[HSE06@PBE] beta-Ge3N4 (space group P63/m), (0001) surface plane, t_film = 4.7 Å: E_vac − E_CBM = 5.59 eV
[WC] In2NAs (space group R3m), (11-20) surface plane, t_film = 7.7 Å: E_vac − E_CBM = 4.38 eV
[PBE+D3] tetragonal LaOCl (space group P4/nmm), (101) surface, 14.2 Å film: E_vac − E_CBM = 2.17 eV
[PBE+D3(BJ)] thortveitite-type In2Si2O7, (110) surface plane, t_film = 10.3 Å: E_vac − E_CBM = 5.32 eV
[PBEsol] WTiO4 (space group Imm2), (100) surface plane, t_film = 4.0 Å: E_vac − E_CBM = 4.07 eV
[PBEsol] scheelite ZrGeO4, (001) surface plane, t_film = 5.3 Å: E_vac − E_CBM = 3.72 eV
[PBEsol] diamond cubic Si, (001) surface plane, 9.5 Å film with H-terminated surfaces: E_vac − E_CBM = 3.87 eV
[PBEsol+D3(BJ)] NaNO2 (space group Imm2), (010) surface, 5.4 Å film: E_vac − E_CBM = 3.84 eV
[r2SCAN] zincblende AlN, (110) surface plane, t_film = 9.3 Å: E_vac − E_CBM = 2.69 eV [experiment: AlN (wurtzite, P63mc): electron affinity = 1.9 eV (298 K)]
[PBE] BiSb3Se2Te4, nanosheet: E_vac − E_CBM = 4.34 eV
[r2SCAN] AlBNSb (space group P3m1), (11-20) surface, 5.1 Å film: E_vac − E_CBM = 4.33 eV
[PBEsol] zinc-blende GaN (space group F-43m), (110) surface, 8.0 Å film: E_vac − E_CBM = 4.27 eV [experiment: GaN (P63mc): electron affinity = 4.11 eV (n-type)]